Computed values

| compound | case | functional | remark | result |
|---|---|---|---|---|
| In-Ga-Zn oxide (amorphous, 2:1:3 metal atomic ratio) | In atom (bonded to 5 O; to 6 O without the defect; 2.53 Å from the defect) at an O vacancy holding one H (charge -1; as H on metal; the missing O was bonded to 3 In and 1 Zn; nearest metals In at 2.0 Å, Zn at 2.4 Å, In at 2.4 Å, In at 2.5 Å and Zn at 2.9 Å) | r2SCAN | such values missed their lab check, which had only other elements; a learned potential made the glass; metals trap two of the electrons, and in HSE06 such forms are almost never as stable as charge +1; includes a lasting rearrangement of the glass | nuclear quadrupole interaction constant C_Q(¹¹⁵In) 170 MHz; asymmetry η_Q of the quadrupole coupling tensor 0.53 |
| amorphous In-Zn oxide (In:Zn = 1:3) | In atom (with a share of the trapped electrons; neighbours O at 2.14, 2.18, 2.26 and 2.41 Å; nearest metal In at 2.93 Å; 2.09 Å from the defect) at an O vacancy (charge 0; the missing O was bonded to 2 In and 1 Zn; nearest metals In at 2.0 Å, In at 2.1 Å, Zn at 2.6 Å, Zn at 2.8 Å and Zn at 3.4 Å) | r2SCAN | such values missed their lab check, which had only other elements; a learned potential made the glass; it may ionize in a larger cell | nuclear quadrupole interaction constant C_Q(¹¹⁵In) 174 MHz; asymmetry η_Q of the quadrupole coupling tensor 0.72 |
| a-InGaO (In:Ga = 1:2) | In atom (bonded to 6 O at 2.12 to 2.25 Å), defect-free quenched configuration #4 | r2SCAN | such values missed their lab check, which had only other elements; a learned potential made the glass | nuclear quadrupole interaction constant C_Q(¹¹⁵In) 109 MHz; asymmetry η_Q of the quadrupole coupling tensor 0.58 |
| amorphous In2O3 | In atom (with a share of the trapped electrons; neighbours O at 2.09, 2.14, 2.21 and 2.22 Å; nearest metal In at 3.16 Å; 4.34 Å from the defect) at interstitial H (charge -1; as a hydroxyl; nearest metals In at 2.5 Å, In at 2.7 Å, In at 2.8 Å, In at 2.9 Å and In at 2.9 Å) | r2SCAN | such values missed their lab check, which had only other elements; a learned potential made the glass; it may ionize in a larger cell; metals trap two of the electrons, and in HSE06 such forms are almost never as stable as charge +1; includes a lasting rearrangement of the glass | nuclear quadrupole interaction constant C_Q(¹¹⁵In) 224 MHz; asymmetry η_Q of the quadrupole coupling tensor 0.29 |
| In-Ga-Zn oxide (amorphous, 3:2:1 metal atomic ratio) | In atom (bonded to 6 O; to 7 O without the defect; 2.96 Å from the defect) at interstitial H (charge +1; as a hydroxyl; nearest metals Ga at 2.4 Å, In at 2.5 Å, In at 2.8 Å, In at 2.9 Å and In at 3.0 Å) | r2SCAN | such values missed their lab check, which had only other elements; a learned potential made the glass | nuclear quadrupole interaction constant C_Q(¹¹⁵In) -283 MHz; asymmetry η_Q of the quadrupole coupling tensor 0.58 |
| a-InZnO (In:Zn = 5:1) | In atom (bonded to 5 O; to 6 O without the defect; 2.64 Å from the defect) at an O vacancy (charge +2; the missing O was bonded to 3 In; nearest metals In at 2.5 Å, In at 2.6 Å, In at 2.6 Å, In at 3.4 Å and In at 3.4 Å) | LAK on r²SCAN geometries | such values missed their lab check, which had only other elements; a learned potential made the glass | nuclear quadrupole interaction constant C_Q(¹¹⁵In) -244 MHz |
| In-Ga-Zn oxide (amorphous, 10:1:1 metal atomic ratio) | In atom (bonded to 6 O at 2.14 to 2.28 Å), defect-free quenched configuration #7 | HSE06 on r²SCAN geometries | such values missed their lab check, which had only other elements; a learned potential made the glass | nuclear quadrupole interaction constant C_Q(¹¹⁵In) 176 MHz |
| a-InGaZnO4 (low density, 5.53 g/cc) | In atom (bonded to 5 O and 1 H; to 6 O without the defect; 1.89 Å from the defect) at an O vacancy holding one H (charge -1; as H on metal; the missing O was bonded to 3 In and 1 Zn; nearest metals Zn at 2.1 Å, In at 2.3 Å, In at 2.5 Å, In at 2.5 Å and In at 2.8 Å) | HSE06 on r²SCAN geometries | such values missed their lab check, which had only other elements; a learned potential made the glass; it may ionize in a larger cell; metals trap two of the electrons, and in HSE06 such forms are almost never as stable as charge +1; the sign means little, as η is near 1 | nuclear quadrupole interaction constant C_Q(¹¹⁵In) -111 MHz |
| In-Ga-Zn oxide (amorphous, 1:4:1 metal atomic ratio) | In atom (bonded to 5 O; to 6 O without the defect; 2.39 Å from the defect) at an O vacancy holding one H (charge +1; as H on metal; the missing O was bonded to 1 In, 2 Ga and 1 Zn; nearest metals Ga at 1.8 Å, Zn at 2.1 Å, Ga at 2.3 Å, In at 2.4 Å and Ga at 3.5 Å) | HSE06 on r²SCAN geometries | such values missed their lab check, which had only other elements; a learned potential made the glass | nuclear quadrupole interaction constant C_Q(¹¹⁵In) 105 MHz |
| amorphous In-Ga oxide (In:Ga = 2:1) | In atom (bonded to 6 O at 2.09 to 2.41 Å), defect-free, quenched sample 4 | HSE06 on r²SCAN geometries | such values missed their lab check, which had only other elements; a learned potential made the glass | nuclear quadrupole interaction constant C_Q(¹¹⁵In) -226 MHz |
| amorphous In-Zn oxide (In:Zn = 1:2) | In atom (bonded to 6 O at 2.11 to 2.63 Å), defect-free, quenched sample 3 | HSE06 on r²SCAN geometries | such values missed their lab check, which had only other elements; a learned potential made the glass | nuclear quadrupole interaction constant C_Q(¹¹⁵In) 222 MHz |
| a-InZnO (In:Zn = 2:1) | In atom (bonded to 5 O; 2.84 Å from the defect) at an O vacancy (charge +2; the missing O was bonded to 3 In; nearest metals In at 2.1 Å, In at 2.5 Å, In at 2.8 Å, Zn at 3.0 Å and Zn at 3.3 Å) | LAK on r²SCAN geometries | such values missed their lab check, which had only other elements; a learned potential made the glass; includes a lasting rearrangement of the glass | nuclear quadrupole interaction constant C_Q(¹¹⁵In) 210 MHz |
| a-InGaO (In:Ga = 1:1) | In atom (bonded to 6 O at 2.12 to 2.36 Å), defect-free quenched configuration #6 | r2SCAN | such values missed their lab check, which had only other elements; a learned potential made the glass | nuclear quadrupole interaction constant C_Q(¹¹⁵In) 236 MHz; asymmetry η_Q of the quadrupole coupling tensor 0.51 |
| In-Ga-Zn oxide (amorphous, 2:1:2 metal atomic ratio) | In atom (bonded to 5 O; 2.98 Å from the defect) at interstitial H (charge -1; as H on metal; nearest metals Zn at 1.6 Å, In at 2.1 Å, In at 2.6 Å, In at 3.0 Å and In at 3.4 Å) | HSE06 on r²SCAN geometries | such values missed their lab check, which had only other elements; a learned potential made the glass; usually not the lowest form at this charge | nuclear quadrupole interaction constant C_Q(¹¹⁵In) 189 MHz |
| amorphous In-Ga-Zn oxide (In:Ga:Zn = 5:1:6) | In atom (bonded to 6 O; 3.93 Å from the defect) at an O vacancy holding one H (charge -1; as H on metal; the missing O was bonded to 2 In and 2 Zn; nearest metals Zn at 2.0 Å, In at 2.0 Å, Zn at 2.2 Å, In at 2.4 Å and Zn at 3.1 Å) | r2SCAN | such values missed their lab check, which had only other elements; a learned potential made the glass; it may ionize in a larger cell; metals trap two of the electrons, and in HSE06 such forms are almost never as stable as charge +1 | nuclear quadrupole interaction constant C_Q(¹¹⁵In) 250 MHz; asymmetry η_Q of the quadrupole coupling tensor 0.54 |
| In-Ga-Zn oxide (amorphous, 5:1:3 metal atomic ratio) | In atom (bonded to 6 O; 2.63 Å from the defect) at interstitial H (charge +1; as a hydroxyl; nearest metals In at 2.6 Å, In at 2.6 Å, In at 2.7 Å, In at 2.7 Å and In at 2.8 Å) | HSE06 on r²SCAN geometries | such values missed their lab check, which had only other elements; a learned potential made the glass | nuclear quadrupole interaction constant C_Q(¹¹⁵In) -190 MHz |